DFT results

Crystal  Space group  Case  Method  Remark  Surface energy [J/m²]
tetragonal AuLiO(100) surface  I4/mmm  13.8 Å film  rev-vdW-DF2  doubtful: it includes the strain energy of another functional's geometry  1.8
monoclinic Zr$_4$CN$_3$(010) surface  C2/m  8.1 Å film  rVV10  doubtful: it includes the strain energy of another functional's geometry  3.1
trigonal ZrHf$_2$CN$_2$(10-10) surface  P-3m1  11.2 Å film  r2SCAN  doubtful: it includes the strain energy of another functional's geometry  2.9
orthorhombic PtCeSi$_2$(001) surface  Cmcm  4.2 Å film  PBE  -  1.3
rhombohedral HfSiC$_2$(11-20) surface  R3m  9.9 Å film  vdW-DF-cx  doubtful: it includes the strain energy of another functional's geometry  1.7
Ru2PtNi  Pmmm  (110) surface, 6.5 Å film  MACE-MPA-0 (machine-learned potential)  -  1.9
orthorhombic CuLiBr$_2$(100) surface  Pmn2$_1$  4.0 Å film  PET-OMAD-S (machine-learned potential)  -  0.1
chalcopyrite Ga$_{0.5}$Al$_{0.5}$P(110) surface  -  5.8 Å film  r²SCAN+D3(BJ)  -  1.2
rhombohedral ZnSiSb$_2$(11-20) surface  R3m  6.4 Å film  r²SCAN+SOC  doubtful: it includes the strain energy of another functional's geometry  0.4
monoclinic ordered GeS$_{0.5}$Te$_{0.5}$(010) surface  Cm  8.0 Å film  MACE-MPA-0 (machine-learned potential)  -  0.2
LaPd2Sb2  P4/nmm  (100) surface, 4.6 Å film  PBEsol  -  0.8
B2 CoFe(110) surface  -  9.9 Å film  PBEsol  -  2.6